With r2SCAN meta-GGA, we obtain for Cr3Ge on ZnS(110) an interfacial energy γ of 1.70 J m-2.